Y2ScNi2Bi5 (space group P-4m2) was studied in r2SCAN+rVV10, where its density equals 9.35 g/cm3, its energy relative to the most stable decomposition products equals 28 meV atom⁻¹, its cohesive energy equals 4.19 eV/atom and its electronic DOS g(EF) equals 0.40 per eV per atom.
Ga3O4 (space group P21/c) was studied in r2SCAN meta-GGA, where its density equals 4.49 g/cm3, its energy relative to the most stable decomposition products equals 107 meV atom⁻¹ and its cohesive energy equals 4.73 eV/atom.
Zr4AlGe (space group I422) (without spin polarization) was studied in r2SCAN meta-GGA, where its density equals 6.28 g/cm3, its cohesive energy equals 5.64 eV/atom and its electronic DOS g(EF) equals 0.747 per eV per atom.
Within r2SCAN+U, KMgMnF6 (space group Cccm) is found to have a density of 3.12 g/cm3 and an energy relative to the most stable decomposition products of 60 meV atom⁻¹.
LaCdBiO (space group P4/nmm) was studied in r2SCAN meta-GGA, where its density equals 8.24 g/cm3, its energy relative to the most stable decomposition products equals 7 meV atom⁻¹ and its cohesive energy equals 4.35 eV/atom.
Sn16Ge (space group Fd-3m) (without spin polarization) was studied in r2SCAN meta-GGA, where its density equals 4.89 g/cm3 and its cohesive energy equals 3.26 eV/atom.
Within r2SCAN meta-GGA, Ba3Cu2O5 (space group Cm) is found to have a density of 5.89 g/cm3, an energy relative to the most stable decomposition products of 89 meV atom⁻¹ and a cohesive energy of 4.78 eV/atom.
BiCoMn2O6 (space group Pmc21) was studied in r2SCAN+U+rVV10, where its density equals 7.17 g/cm3, its energy relative to the most stable decomposition products equals 37 meV atom⁻¹ and its electronic DOS g(EF) equals 0.11 per eV per atom.